When Nb_4/ML-MoS2 (ML = monolayer) is calculated with r2SCAN+rVV10 (remark: this method missed its lab check; reactions weren't searched for, so a lower one may exist), the ΔE (surface-bond-breaking vs lowest-energy intact configuration) is -4.50 eV. When a 5-atom Cu cluster on bare Si(100), with buckled dimers (p(2×2)) is calculated with r2SCAN+rVV10 (remark: this method missed its lab check; reactions weren't searched for, so a lower one may exist), the ΔE (surface-bond-breaking vs lowest-energy intact configuration) is -0.14 eV. We ran r2SCAN+rVV10 on a 2-atom Al nanocluster on Ru(0001) with O occupying 25% of the hcp hollows in a (2×2) superstructure (remark: the slab's magnetism may be an artefact; this method missed its lab check; reactions weren't searched for, so a lower one may exist) and found that its ΔE (surface-bond-breaking vs lowest-energy intact configuration) is -2.01 eV. We ran r2SCAN+rVV10 on 6-atom Ta cluster on the Cu(100) surface (remark: this method missed its lab check; reactions weren't searched for, so a lower one may exist) and found that its ΔE (surface-bond-breaking vs lowest-energy intact configuration) is -0.49 eV. We ran r2SCAN+rVV10 on the Mo_n cluster (n = 5) adsorbed on a 1T-phase PtSe2 monolayer (remark: this method missed its lab check; reactions weren't searched for, so a lower one may exist) and found that its ΔE (surface-bond-breaking vs lowest-energy intact configuration) is -8.34 eV. When Al_4 cluster on α-cristobalite SiO2(101) functionalized with F at 4.9 per nm² is calculated with r2SCAN+rVV10 (remark: this method missed its lab check; reactions weren't searched for, so a lower one may exist), the ΔE (surface-bond-breaking vs lowest-energy intact configuration) is -1.29 eV. When W_4 cluster on the clean distorted cubic TaN(100) surface is calculated with DFT (PBEsol) (remark: a soft, vacancy-free slab, unlike the real crystal; the same calculation in r2SCAN+rVV10 missed its lab check; reactions weren't searched for, so a lower one may exist), the ΔE (surface-bond-breaking vs lowest-energy intact configuration) is -0.66 eV. When a 2-atom Mo cluster on TiN(111), with a full layer of NH in the places of the next N is calculated with r2SCAN+rVV10 (remark: an idealized termination; this method missed its lab check; reactions weren't searched for, so a lower one may exist), the ΔE (surface-bond-breaking vs lowest-energy intact configuration) is -1.96 eV. We ran r2SCAN+rVV10 on 4-atom Ta cluster on the Al(111) surface (remark: this method missed its lab check; reactions weren't searched for, so a lower one may exist) and found that its ΔE (surface-bond-breaking vs lowest-energy intact configuration) is -0.37 eV. When a 4-atom Ru cluster on monolayer 1T-HfS2 is calculated with r2SCAN+rVV10 (remark: this method missed its lab check; reactions weren't searched for, so a lower one may exist), the ΔE (surface-bond-breaking vs lowest-energy intact configuration) is -0.42 eV. When Mo_4 supported on β-Si3N4 (10-10) with 4.5 NH2 per nm² and 4.5 NH per nm² is calculated with r2SCAN+rVV10 (remark: this method missed its lab check; reactions weren't searched for, so a lower one may exist), the ΔE (surface-bond-breaking vs lowest-energy intact configuration) is -0.53 eV. We ran r2SCAN+rVV10 on Cu_3 on clean Ge(100)-p(2×2) with buckled dimers (remark: this method missed its lab check; reactions weren't searched for, so a lower one may exist) and found that its ΔE (surface-bond-breaking vs lowest-energy intact configuration) is -0.01 eV. We ran DFT (PBEsol) on Ru_3 adsorbed on pristine β-Mo2N(001) (remark: the same calculation in r2SCAN+rVV10 missed its lab check; reactions weren't searched for, so a lower one may exist) and found that its ΔE (surface-bond-breaking vs lowest-energy intact configuration) is -1.22 eV. When the Mo_n cluster (n = 3) adsorbed on a 1T-phase SnS2 monolayer is calculated with r2SCAN+rVV10 (remark: this method missed its lab check; reactions weren't searched for, so a lower one may exist), the ΔE (surface-bond-breaking vs lowest-energy intact configuration) is -4.45 eV.